Simulation summary

Ag1 Co3 Cu3 Ni1 (space group P-6m2) / PET-OMat-S (machine-learned potential) / energy of formation 0.22 eV/atom
Au1 Pd3 Sn4 (space group C2/m) / MACE-MPA-0 (machine-learned potential) / energy of formation -0.44 eV/atom
Al2 C1 Ge1 Mg1 (space group P3m1) / SCAN (remark: doubtful: it includes the strain energy of another functional's geometry) / energy of formation 0.09 eV/atom
Hf1 O6 Ti2 (space group C2) / LDA (remark: doubtful: it includes the strain energy of another functional's geometry) / energy of formation -3.25 eV/atom